PBEsol run on otherwise H-terminated Si(001)-2×1, band of the antisymmetric deformation of CH3 bonded to Si (2 modes per cell) at the reacting site after the step SiH3CH3(g) → SiH2CH3* + H* (at the two atoms of one dimer (bare Ge and bare Ge)), computational cell 2.4 nm² in area (remark: not checked against measurements; the product may have lower forms) finished: infrared intensity (per cell, field normal to the surface) = 5.5 km/mol